## Sn5S2Se2Te in R3m
HSE06 results
electron effective mass: 0.17 m_e

## Ba2ZrTiN4 in P4mm
r2SCAN results
electron effective mass: 0.33 m_e

## CdHgZn2TeSe3 in Cm
r2SCAN results
electron effective mass: 0.07 m_e

## CaSrMgMoO6 in F-43m
r2SCAN+D3(BJ) results
remark: doubtful
electron effective mass: 1.09 m_e

## Ba2La2Cu2S4TeSe in Amm2
PBEsol results
electron effective mass: 0.77 m_e

## Zn2Hg2SSe3 in P3m1
HSE06 results
electron effective mass: 0.08 m_e

## BaSrAlTaO6 in F-43m
TASK results
electron effective mass: 0.94 m_e

## Rb2KInI4 in P2/m
SCAN results
remark: doubtful
electron effective mass: 0.55 m_e

## CaZnAsF in P4/nmm
PBEsol results
electron effective mass: 0.23 m_e

## PoTe3Se8 in C2
r2SCAN+D3(BJ) results
electron effective mass: 0.15 m_e

## CaZn3W4O16 in P2
PBEsol results
remark: doubtful: two programs disagree under PBEsol
electron effective mass: 2.05 m_e

## Ca3Te2Se in Immm
vdW-DF2 results
remark: doubtful
electron effective mass: 0.43 m_e

## ScGaAlN3 in P63mc
PBEsol results
electron effective mass: 0.27 m_e

## Ba2FeSbO6 in Fm-3m
r2SCAN results
remark: not the ground state
electron effective mass: 0.60 m_e

## CdInGaTe2S2 in P1
AM05 results
electron effective mass: 0.14 m_e

## Mg2AlIn3Se8 in R-3m
HSE06 results
electron effective mass: 0.34 m_e

## MgBeZnTe3 in P3m1
LDA results
electron effective mass: 0.13 m_e

## sodium tin trichloride (NaSnCl3) in Cmc21
LDA results
electron effective mass: 0.67 m_e

## RbKZrF6 in P312
PBEsol results
electron effective mass: 0.70 m_e

## Sn2CdO2Cl2 in C2/m
rVV10 results
electron effective mass: 0.49 m_e

## Cd3ZnSeTe3 in Pmm2
r2SCAN results
electron effective mass: 0.10 m_e

## CsMgAuS2 in Cmme
AM05 results
electron effective mass: 0.44 m_e

## Ca3SeO6 in R-3
r2SCAN results
remark: doubtful
electron effective mass: 0.70 m_e

## Hf2NiS4 in Cm
AM05+U results
remark: doubtful: the gap is so narrow that the bands may be inverted
electron effective mass: 0.58 m_e